CuGaCl4 in I-4, +1% biaxial strain in the (001) plane by DD-r2SCANH => computed smallest direct gap 5.648 eV